Calculated properties

N-terminated ε-TaN(10-11) with one Ta atom 3.7 Å below the surface replaced by Ti
functional: rev-vdW-DF2
signed vertical distance of Ti above the clean slab's top atoms: -3.71 Å
deviation of the titanium atom from the regular lattice position: 0.01 Å
shortest Ti–N distance: 2.14 Å
shortest Ti–Ta distance: 2.90 Å
net charge on titanium (Bader partitioning): 1.63 e
largest atomic displacement in the host lattice: 0.05 Å